| Crystal | Case | Functional | Remark | Reaction energy (electronic) [eV] | Reaction free energy ΔG(T = 200 °C, p_i = 1 bar for each gas) [eV] | Reaction free energy ΔG(T = 300 °C, p_i = 1 bar for each gas) [eV] | Reaction free energy ΔG(T = 400 °C, p_i = 1 bar for each gas) [eV] |
|---|---|---|---|---|---|---|---|
| overall reaction MoF5(g) + (5/2) HCHO(g) = Mo(s) + (5/2) CO(g) + 5 HF(g) | - | rev-vdW-DF2 | this method missed its lab check, putting depositions too far uphill | 1.66 | -0.89 | -1.40 | -1.91 |
| reaction Ir(C2H4)2(acac)(g) → Ir(s) + 2 C2H4(g) + 3/2 C2H2(g) + 2 CO(g) + 2 H2(g) | acac: acetylacetonate | optB88-vdW//rev-vdW-DF2 | this method missed its lab check, putting depositions too far uphill | 6.29 | 0.84 | -0.13 | -1.09 |
| the reaction 5 Al(C2H5)3(g) + TiI4(g) → TiAl(s) + 4 Al(C2H5)2I(g) + 7 C2H2(g) + 21/2 H2(g) | - | r2SCAN+rVV10//rev-vdW-DF2 | this method missed its lab check, putting depositions too far uphill | 22.21 | 9.98 | 7.96 | 5.91 |
| process that consumes RuO4(g) and 4 H2(g) and evolves 4 H2O(g) per atom of solid ruthenium deposited | - | optB88-vdW//rev-vdW-DF2 | this method missed its lab check, putting depositions too far uphill | -6.09 | -5.13 | -5.08 | -5.02 |
| reaction 2 NiCp2(g) + SiCl4(g) + 4 H2(g) → Ni2Si(s) + 4 CpH(g) + 4 HCl(g) | - | rev-vdW-DF2 | this method missed its lab check, putting depositions too far uphill | -0.49 | -1.27 | -1.49 | -1.69 |
| reaction 1/2 [NiCl2]2(g) + 5/2 SiH3N(CH3)2(g) → NiSi2(s) + 1/2 SiCl4(g) + 5/2 HN(CH3)2(g) + 5/2 H2(g) | - | RPBE//rev-vdW-DF2 | this method missed its lab check, putting depositions too far uphill | -2.81 | -3.77 | -3.99 | -4.20 |
| the reaction Ti(CH3)Cl3(g) + 4 Si2Cl6(g) + 2 H2(g) → TiSi2(s) + 6 SiCl4(g) + CH4(g) + 3 HCl(g) | - | r2SCAN+rVV10//rev-vdW-DF2 | this method missed its lab check, putting depositions too far uphill | 0.85 | -0.65 | -0.96 | -1.25 |
| reaction NiCp2(g) + 2 SiH3Cl(g) → NiSi(s) + 2 CpH(g) + SiCl2(g) + 2 H2(g) | - | optB88-vdW//rev-vdW-DF2 | this method missed its lab check, putting depositions too far uphill | -0.63 | -1.83 | -2.08 | -2.32 |
| the reaction Co(iPr-dad)2(g) + 3/2 SiH3Cl(g) → CoSi(s) + 2 CH3CH(CH3)NCCHNC(CH3)CH3(g) + 1/2 SiHCl3(g) + 4 H2(g) | iPr-dad: 1,4-diisopropyl-1,4-diazabutadiene | r2SCAN+rVV10//rev-vdW-DF2 | this method missed its lab check, putting depositions too far uphill | 3.04 | -0.38 | -0.97 | -1.57 |
| reaction WOCl4(g) + 5 SiH2I2(g) → WSi2(s) + 2 SiCl2(g) + SiO(g) + 10 HI(g) | - | rev-vdW-DF2 | this method missed its lab check, putting depositions too far uphill | 7.56 | 2.67 | 1.77 | 0.86 |
| reaction 29/4 Ni2Si(s) + NiCp(NO)(g) → 1/2 Ni31Si12(s) + 1/4 Si3N4(s) + 1/2 SiO2(s) + 15/4 C(s) + 5/4 CH4(g) | - | RPBE//rev-vdW-DF2 | this method missed its lab check, putting depositions too far uphill | -5.77 | -5.54 | -5.49 | -5.44 |
| reaction Rh(CH2CHCH2)(CO)2(g) + 3/2 N2H4(g) → Rh(s) + 3 HCN(g) + 2 CO(g) + 4 H2(g) | - | r2SCAN+rVV10//rev-vdW-DF2 | this method missed its lab check, putting depositions too far uphill | 5.21 | -0.08 | -0.95 | -1.82 |
| the reaction Ta(N(CH3)2)5(g) + 2 SiH4(g) → TaSi2(s) + 5 HCN(g) + 9 H2(g) + 5 CH3(g) | - | RPBE//rev-vdW-DF2 | this method missed its lab check, putting depositions too far uphill | 15.08 | 1.80 | -0.49 | -2.81 |
| the reaction Al(C2H5)3(g) + 1/3 [CuI]3(g) → Cu(s) + Al(C2H5)2I(g) + 1/2 C2H4(g) + 1/2 C2H6(g) | - | r2SCAN+rVV10//rev-vdW-DF2 | this method missed its lab check, putting depositions too far uphill | -1.06 | -1.43 | -1.51 | -1.59 |
| reaction 28 TiAl(s) + Ti(N(CH3)2)2Cl2(g) → 14 TiAl2(s) + TiCl2(s) + 2 Ti2N(s) + 6 TiH2(s) + 4 TiC(s) | - | optB88-vdW//rev-vdW-DF2 | this method missed its lab check, putting depositions too far uphill | -18.77 | -17.26 | -16.74 | -16.25 |
| reaction 3/2 [RhCl(CO)2]2(g) + 11/2 SiH3N(CH3)2(g) → Rh3Si4(s) + 11/2 CH3NCH2(g) + 3/2 SiCl2(g) + 6 CO(g) + 11 H2(g) | - | RPBE//rev-vdW-DF2 | this method missed its lab check, putting depositions too far uphill | 6.58 | -5.55 | -7.71 | -9.89 |